Simulation summary

1. V<sub>3</sub>Mo<sub>2</sub>Cr<sub>2</sub> (C2/m): r2SCAN + spin-orbit coupling orbital moments (spins along [0.48 0 1], Mo) -0.002 μB, orbital moments (spins along [0.48 0 1], Cr) -0.013 μB, orbital moments (spins along [−0.04 0 1], Cr) -0.013 μB
2. VCoPdPt (I-4m2): r2SCAN + spin-orbit coupling orbital moments (spins along c, V) 0.013 μB, orbital moments (spins along c, Co) 0.059 μB, orbital moments (spins along c, Pd) 0.014 μB, orbital moments (spins along a, V) 0.007 μB, orbital moments (spins along a, Co) 0.068 μB
3. LaIr2O6 (P-31m): r2SCAN + spin-orbit coupling orbital moments (spins along c, O) 0.024 μB, orbital moments (spins along [1 −1 0], O) 0.028 μB
4. SrMnO2Cl (Cmcm): r2SCAN + spin-orbit coupling orbital moments (spins along a, Mn) -0.001 μB
5. Sc<sub>4</sub>Mg<sub>3</sub>Fe (P4/mmm): r2SCAN + spin-orbit coupling orbital moments (spins along c, Fe) 0.051 μB, orbital moments (spins along a, Fe) 0.054 μB
6. FeNi14Rh (Amm2): r2SCAN + spin-orbit coupling orbital moments (spins along c, Fe) 0.057 μB, orbital moments (spins along c, Rh) 0.041 μB, orbital moments (spins along b, Fe) 0.052 μB, orbital moments (spins along b, Rh) 0.043 μB
7. Ra<sub>2</sub>TaMoO<sub>6</sub> (Fm-3m): r2SCAN + spin-orbit coupling orbital moments (spins along c, Ta) -0.009 μB, orbital moments (spins along c, Mo) -0.067 μB, orbital moments (spins along a, Ta) -0.001 μB, orbital moments (spins along a, Mo) -0.065 μB
8. Ni<sub>8</sub>Pd (I4/mmm): r2SCAN + spin-orbit coupling orbital moments (spins along c, Pd) 0.023 μB, orbital moments (spins along a, Pd) 0.024 μB
9. Co<sub>3</sub>IrGa<sub>4</sub> (I4/mmm): r2SCAN + spin-orbit coupling orbital moments (spins along c, Ir) -0.010 μB, orbital moments (spins along a, Ir) 0.000 μB
10. MnRh<sub>14</sub>Cu (P4/mmm): r2SCAN + spin-orbit coupling orbital moments (spins along c, Mn) 0.022 μB, orbital moments (spins along a, Mn) 0.030 μB
11. Mn<sub>2</sub>Ni<sub>9</sub>Te (P4/mmm): r2SCAN + spin-orbit coupling orbital moments (spins along c, Mn) 0.013 μB, orbital moments (spins along a, Mn) 0.014 μB
12. Mn<sub>2</sub>InC (P6<sub>3</sub>/mmc): r2SCAN + spin-orbit coupling orbital moments (spins along c, Mn) 0.026 μB, orbital moments (spins along a, Mn) 0.025 μB
13. V<sub>8</sub>Fe (I4/mmm): r2SCAN + spin-orbit coupling orbital moments (spins along c, Fe) 0.030 μB, orbital moments (spins along a, Fe) 0.032 μB
14. YNi5 (P6/mmm): r2SCAN + spin-orbit coupling orbital moments (spins along a, Y) -0.004 μB
15. Ni9RhPt2 (P4/mmm): r2SCAN + spin-orbit coupling orbital moments (spins along c, Rh) 0.069 μB, orbital moments (spins along c, Pt) 0.117 μB, orbital moments (spins along a, Rh) 0.074 μB, orbital moments (spins along a, Pt) 0.115 μB
16. YBiIrO<sub>6</sub> (P-31c): r2SCAN + spin-orbit coupling orbital moments (spins along c, Ir) -0.009 μB, orbital moments (spins along c, O) 0.010 μB, orbital moments (spins along [1 −1 0], Ir) -0.020 μB, orbital moments (spins along [1 −1 0], O) 0.009 μB